{"formula": "RuAl7", "sg": "Cmmm", "xc": "PET-OMAD-S (machine-learned potential)", "volume [Å³ per atom]": 14.9}
{"formula": "NaLuPo2", "sg": "R-3m", "case": "+2.4% strain applied along the [11-20] axis", "xc": "optB88-vdW", "volume [Å³ per atom]": 33.3}
{"formula": "LuHTeSe", "sg": "Pm", "xc": "PET-MAD-S 1.6+D3(BJ) (machine-learned potential)", "volume [Å³ per atom]": 25.3}
{"formula": "Zn2HgGe3As6", "sg": "C2", "xc": "SevenNet-0 (machine-learned potential)", "volume [Å³ per atom]": 24.6}